First-principles data

We ran DFT (r2SCAN) on an In atom (bonded to 6 O at 2.10 to 2.31 Å) in amorphous InGaZnO4 of low density (5.24 g/cm³) (defect-free, quenched sample 3) (remark: such values missed their lab check, which had only other elements; a learned potential made the glass) and found that its C_Q(¹¹⁵In) is -154 MHz and its η (EFG) is 0.17. We ran DFT (r2SCAN) on an In atom (bonded to 5 O; 3.11 Å from the defect) at interstitial H (charge -1; as a hydroxyl; nearest metals In at 2.6 Å, In at 2.7 Å, In at 2.7 Å, Zn at 2.8 Å and Ga at 2.9 Å) in a-InGaZnO (In:Ga:Zn = 5:1:6) (remark: such values missed their lab check, which had only other elements; a learned potential made the glass; metals trap two of the electrons, and in HSE06 such forms are almost never as stable as charge +1; includes a lasting rearrangement of the glass) and found that its C_Q(¹¹⁵In) is -119 MHz and its η (EFG) is 0.47. When an In atom (bonded to 6 O; 3.55 Å from the defect) at an O vacancy (charge +2; the missing O was bonded to 1 In and 2 Ga; nearest metals Ga at 2.1 Å, In at 2.3 Å, Ga at 2.8 Å, In at 3.4 Å and Ga at 3.4 Å) in indium gallium oxide (amorphous, 3 In per 1 Ga) is calculated with HSE06 on r²SCAN geometries (remark: such values missed their lab check, which had only other elements; a learned potential made the glass; includes a lasting rearrangement of the glass), the C_Q(¹¹⁵In) is 208 MHz. When an In atom (bonded to 4 O and 1 H; to 5 O without the defect; 1.95 Å from the defect) at interstitial H (charge -1; as H on metal; nearest metals In at 1.9 Å, In at 1.9 Å, In at 2.4 Å, Zn at 2.7 Å and In at 3.0 Å) in a-InGaZnO (In:Ga:Zn = 10:1:1) is calculated with HSE06 on r²SCAN geometries (remark: such values missed their lab check, which had only other elements; a learned potential made the glass; usually not the lowest form at this charge), the C_Q(¹¹⁵In) is 316 MHz. When an In atom (bonded to 5 O at 2.08 to 2.33 Å) in amorphous In-Ga-Zn oxide (In:Ga:Zn = 2:1:1) (defect-free, quenched sample 5) is calculated with r²SCAN with semicore states (remark: such values missed their lab check, which had only other elements; a learned potential made the glass; the sign means little, as η is near 1), the C_Q(¹¹⁵In) is 155 MHz. We ran HSE06 on r²SCAN geometries on an In atom (bonded to 5 O at 2.05 to 2.16 Å) in a-InGaZnO (In:Ga:Zn = 4:1:1) (defect-free quenched configuration #3) (remark: such values missed their lab check, which had only other elements; a learned potential made the glass) and found that its C_Q(¹¹⁵In) is 193 MHz. We ran HSE06 on r²SCAN geometries on an In atom (bonded to 4 O and 1 H; to 5 O without the defect; 2.06 Å from the defect) at an O vacancy holding one H (charge -1; as H on metal; the missing O was bonded to 2 In and 2 Zn; nearest metals Zn at 1.8 Å, Zn at 1.9 Å, In at 2.1 Å, In at 2.5 Å and Zn at 3.6 Å) in a-InGaZnO (In:Ga:Zn = 4:2:3) (remark: such values missed their lab check, which had only other elements; a learned potential made the glass; it may ionize in a larger cell; metals trap two of the electrons, and in HSE06 such forms are almost never as stable as charge +1; the sign means little, as η is near 1) and found that its C_Q(¹¹⁵In) is 383 MHz. When an In atom (bonded to 5 O at 2.02 to 2.21 Å) in amorphous In2O3 (defect-free, quenched sample 1) is calculated with LAK on r²SCAN geometries (remark: such values missed their lab check, which had only other elements; a learned potential made the glass), the C_Q(¹¹⁵In) is 199 MHz. When an In atom (bonded to 5 O and 1 H; to 6 O without the defect; 1.84 Å from the defect) at an O vacancy holding two H (charge 0; as two H on metals; the missing O was bonded to 3 In; nearest metals In at 2.0 Å, In at 2.2 Å, In at 2.5 Å, Zn at 2.6 Å and In at 3.6 Å) in a-InGaZnO (In:Ga:Zn = 3:1:1) is calculated with LAK on r²SCAN geometries (remark: such values missed their lab check, which had only other elements; a learned potential made the glass), the C_Q(¹¹⁵In) is 127 MHz. We ran DFT (r2SCAN) on an In atom (bonded to 6 O; 2.96 Å from the defect) at interstitial H (charge -1; as a hydroxyl; nearest metals Zn at 2.7 Å, In at 2.7 Å, In at 2.8 Å, Zn at 2.8 Å and In at 3.0 Å) in amorphous In-Zn oxide (In:Zn = 1:1) (remark: such values missed their lab check, which had only other elements; a learned potential made the glass; it may ionize in a larger cell; metals trap two of the electrons, and in HSE06 such forms are almost never as stable as charge +1; includes a lasting rearrangement of the glass) and found that its C_Q(¹¹⁵In) is -261 MHz and its η (EFG) is 0.52. When an In atom (bonded to 6 O at 2.11 to 2.49 Å) in a-InGaZnO (In:Ga:Zn = 2:2:1) (defect-free quenched configuration #2) is calculated with DFT (r2SCAN) (remark: such values missed their lab check, which had only other elements; a learned potential made the glass), the C_Q(¹¹⁵In) is -106 MHz and the η (EFG) is 0.39. We ran HSE06 on r²SCAN geometries on an In atom (bonded to 6 O; to 5 O without the defect; 3.64 Å from the defect) at an O vacancy (charge +2; the missing O was bonded to 3 In and 1 Zn; nearest metals Zn at 2.5 Å, In at 2.6 Å, In at 2.7 Å, In at 2.7 Å and In at 3.0 Å) in indium zinc oxide (amorphous, 5 In per 1 Zn) (remark: such values missed their lab check, which had only other elements; a learned potential made the glass) and found that its C_Q(¹¹⁵In) is 150 MHz. We ran LAK on r²SCAN geometries on an In atom (bonded to 5 O; 3.82 Å from the defect) at an O vacancy (charge 0; the missing O was bonded to 3 In and 1 Ga; nearest metals Ga at 1.8 Å, In at 2.0 Å, In at 2.4 Å, In at 2.5 Å and Ga at 3.5 Å) in amorphous In-Ga-Zn oxide (In:Ga:Zn = 2:1:2) (remark: such values missed their lab check, which had only other elements; a learned potential made the glass) and found that its C_Q(¹¹⁵In) is 193 MHz. We ran DFT (r2SCAN) on an In atom (bonded to 6 O; 3.35 Å from the defect) at interstitial H (charge -1; as a hydroxyl; nearest metals Zn at 2.4 Å, Zn at 2.4 Å, Ga at 3.1 Å, In at 3.4 Å and Ga at 3.4 Å) in a-InGaZnO (In:Ga:Zn = 1:1:4) (remark: such values missed their lab check, which had only other elements; a learned potential made the glass; metals trap two of the electrons, and in HSE06 such forms are almost never as stable as charge +1) and found that its C_Q(¹¹⁵In) is -171 MHz and its η (EFG) is 0.21. When an In atom (bonded to 6 O; 2.84 Å from the defect) at interstitial H (charge -1; as a hydroxyl; nearest metals Ga at 2.3 Å, Zn at 2.5 Å, Ga at 2.6 Å, In at 2.8 Å and In at 2.8 Å) in a-InGaZnO (In:Ga:Zn = 3:2:1) is calculated with HSE06 on r²SCAN geometries (remark: such values missed their lab check, which had only other elements; a learned potential made the glass; metals trap two of the electrons, and in HSE06 such forms are almost never as stable as charge +1; includes a lasting rearrangement of the glass), the C_Q(¹¹⁵In) is 268 MHz. When an In atom (bonded to 6 O at 2.00 to 2.46 Å) in indium gallium oxide (amorphous, 2 In per 1 Ga) (defect-free quenched configuration #2) is calculated with LAK on r²SCAN geometries (remark: such values missed their lab check, which had only other elements; a learned potential made the glass), the C_Q(¹¹⁵In) is -302 MHz. When an In atom (bonded to 5 O; to 6 O without the defect; 2.64 Å from the defect) at an O vacancy holding one H (charge +1; as H on metal; the missing O was bonded to 1 In, 2 Ga and 1 Zn; nearest metals Ga at 2.0 Å, Ga at 2.2 Å, Zn at 2.2 Å, In at 2.6 Å and Ga at 2.9 Å) in a-InGaZnO (In:Ga:Zn = 2:3:1) is calculated with HSE06 on r²SCAN geometries (remark: such values missed their lab check, which had only other elements; a learned potential made the glass; includes a lasting rearrangement of the glass), the C_Q(¹¹⁵In) is -174 MHz. When an In atom (with a share of the trapped electrons; neighbours O at 2.12, 2.31, 2.34, 2.37 and 2.48 Å; nearest metal In at 2.98 Å; 1.89 Å from the defect) at an O vacancy (charge 0; the missing O was bonded to 3 In; nearest metals In at 1.7 Å, In at 1.9 Å, In at 2.6 Å, Ga at 3.4 Å and Ga at 3.5 Å) in indium gallium oxide (amorphous, 1 In per 1 Ga) is calculated with LAK on r²SCAN geometries (remark: such values missed their lab check, which had only other elements; a learned potential made the glass), the C_Q(¹¹⁵In) is -276 MHz and the η (EFG) is 0.23. We ran HSE06 on r²SCAN geometries on an In atom (bonded to 6 O at 2.14 to 2.39 Å) in amorphous In-Ga-Zn oxide (In:Ga:Zn = 3:1:2) (defect-free, quenched sample 6) (remark: such values missed their lab check, which had only other elements; a learned potential made the glass) and found that its C_Q(¹¹⁵In) is 186 MHz. We ran LAK on r²SCAN geometries on an In atom (bonded to 5 O; 3.94 Å from the defect) at an O vacancy holding one H (charge -1; as H on metal; the missing O was bonded to 3 In and 1 Zn; nearest metals Zn at 1.8 Å, In at 1.8 Å, In at 2.2 Å, Zn at 2.9 Å and In at 3.2 Å) in indium zinc oxide (amorphous, 2 In per 1 Zn) (remark: such values missed their lab check, which had only other elements; a learned potential made the glass; it may ionize in a larger cell; metals trap two of the electrons, and in HSE06 such forms are almost never as stable as charge +1) and found that its C_Q(¹¹⁵In) is 321 MHz. When an In atom (bonded to 5 O; 3.61 Å from the defect) at an O vacancy holding two H (charge 0; as two H on metals; the missing O was bonded to 2 In and 2 Zn; nearest metals Zn at 1.9 Å, In at 2.1 Å, In at 2.2 Å, Zn at 3.0 Å and Zn at 3.3 Å) in indium zinc oxide (amorphous, 1 In per 2 Zn) is calculated with DFT (r2SCAN) (remark: such values missed their lab check, which had only other elements; a learned potential made the glass; the sign means little, as η is near 1), the C_Q(¹¹⁵In) is -130 MHz and the η (EFG) is 0.98. We ran HSE06 on r²SCAN geometries on an In atom (bonded to 5 O at 2.11 to 2.17 Å) in a-InGaZnO (In:Ga:Zn = 5:1:3) (defect-free quenched configuration #1) (remark: such values missed their lab check, which had only other elements; a learned potential made the glass) and found that its C_Q(¹¹⁵In) is 144 MHz.